1. α-cristobalite SiO2(101) with 4.9 single silanols per nm², band of the bend of OH bonded to Al (mixed with the symmetric Al-O stretch of OH bonded to Al; skeletal bend at Al bonded to four O; the higher in wavenumber of 2 such; one mode per cell) at the reacting site before the step Al-O-H* + HfCl4 → Al-O-HfCl3* + HCl (earlier: AlMe3 monomer binds at O-H and loses Me as CH4, then H2O replaces the grafted group's Me with OH, releasing CH4 (twice)), 1.6 nm² cell: rev-vdW-DF2 (remark: such values missed their lab check in r2SCAN+rVV10; less sure, as it couples to atoms that were held) vibrational frequency in the harmonic approximation 786 1/cm
2. reaction ScI3* + SiH3* → ScI2* + SiH3I* on Sc/Si-terminated ScSi(010) (axes c < a < b): harmonic transition-state theory on r2SCAN+rVV10//rev-vdW-DF2 (remark: the same calculation in rev-vdW-DF2 missed its lab check on barriers; the barrier may be too low, as DFT didn't follow the whole path; the path's real top is probably higher; only an estimate, as no saddle converged) log10 of the forward rate constant in s⁻¹ at 200 °C, per site at unit coverages -3.6, log10 of the forward rate constant in s⁻¹ at 300 °C, per site at unit coverages -0.7, log10 of the forward rate constant in s⁻¹ at 400 °C, per site at unit coverages 1.4